First-principles data

DFT (r2SCAN) gives Ti4NbN5 [R-3m, rhombohedral] a calculated band gap of 0.0 eV. hybrid DFT (HSE06) gives KMgRhF6 [Pnma] a calculated band gap of 3.7 eV. r²SCAN+rVV10 predicts that HgBrCl [Cmc21] has a magnetic moment of 0.0 μB per atom. DFT (PBEsol) gives YRhH3 [Pm-3m] a crystallographic density D_x of 6.81 g/cm³ and a N(E_F) of 0.33 per eV per atom.